Simulation summary

Crystal & Space group & System & Functional & Result \\
\hline
BaMgIn$_{3}$ & I-4m2, tetragonal & +1.5% uniaxial deformation along [100] & DFT-r2SCAN & density of states within about 0.2 eV of the Fermi level 0.320 states/eV per atom \\
Cu2STe & R3m & - & DFT-r2SCAN & density 5.767 g/cm³; mean distance to the nearest neighbour 2.322 Å; lattice constant a 3.779 Å; lattice constant c 60.09 Å; mean distance from the Cu site to its 4 nearest neighbours 2.397 Å \\
ordered SrCaSi$_{0.5}$Ge$_{0.5}$ & Imma, orthorhombic & (001) in-plane biaxial strain of -1.5% & DFT-HSE06 & longest distance from Ge to its first shell of neighbours 3.163 Å; strain normal to the (001) plane 1.201 % \\
Ta$_{2}$CSeTe & P3m1, trigonal & - & HSE06+D3(BJ) & theoretical band gap 0.00 eV \\